With one-shot HSE06 on r2SCAN+rVV10 orbitals and geometries, we obtain for an unsupported 8-cation-layer (101) slab cleaved from ferroelectric o-HfO2 (Pca21) (polar axis c, at -1.5% biaxial strain, with 1 × (OH⁻ added on the positive face and H⁺ added on the negative face) per 35 Å² cell) (remark: not checked against measurements; the bare film is only metastable; sensitive to the arrangement of H) an IP − IP_bare (each from the bulk valence band edge and averaged over both faces) of -0.49 eV. Calculations on an unsupported 8-cation-layer (101) slab cleaved from ferroelectric o-ZrO2 (Pca21) (polar axis c, with 3 × (O added as a peroxide) on each face per 37 Å² cell) with one-shot HSE06 on r2SCAN+rVV10 orbitals and geometries (remark: not checked against measurements; the bare film is only metastable) yield an IP − IP_bare (each from the bulk valence band edge and averaged over both faces) of 1.27 eV. Calculations on a free-standing (001) slab of tetragonal (P42/nmc) Hf0.5Zr0.5O2 with 4 cation layers (indexed on a 3.6 × 3.6 × 5.2 Å cell, Hf and Zr in alternate planes, with 2 H2O taken up on each face per 26 Å² cell) with HSE06 on r2SCAN+rVV10 geometries (remark: not checked against measurements; the bare film is only metastable; it may have no barrier to the lower form; sensitive to the arrangement of H; only metastable) yield an IP − IP_bare (each from the bulk valence band edge and averaged over both faces) of -2.38 eV. With one-shot HSE06 on r2SCAN+rVV10 orbitals and geometries, we obtain for an unsupported (100)-oriented slab of 6 cation layers from the P42/mnm body-centred tetragonal polymorph of GaN (indexed on a 5.5 × 5.5 × 3.2 Å cell, 2×1 cell, with 4 H2O taken up on each face per 35 Å² cell) (remark: not checked against measurements; sensitive to the arrangement of H) an IP − IP_bare (each from the bulk valence band edge and averaged over both faces) of -1.52 eV. Calculations on an unsupported (10-10) film of hexagonal (P-3m1) La2O3, 4 cation layers thick (indexed on a 3.9 × 3.9 × 6.1 Å cell, 2×1 cell, with 2 H2O taken up on each face per 48 Å² cell) with one-shot HSE06 on r2SCAN+rVV10 orbitals and geometries (remark: not checked against measurements; the bare film is only metastable; sensitive to the arrangement of H) yield an IP − IP_bare (each from the bulk valence band edge and averaged over both faces) of -0.09 eV.